First-principles data

Task: estimate the DFT (r2SCAN) result for RaBeSiS₄ (I222).
Answer: atomic volume 25 A^3/atom

Q: What does HSE06+D3 give for AlSbSiO₅ (C2/c)?
A: The atomic volume is 11 A^3/atom.

Q: What does hybrid DFT (HSE06) give for MgSi₂C₂ (P6₃/mmc)?
A: The atomic volume is 11 A^3/atom.

Task: estimate the DFT (r2SCAN) result for Y₄As₃Se (Pm3̄m).
Answer: atomic volume 24 A^3/atom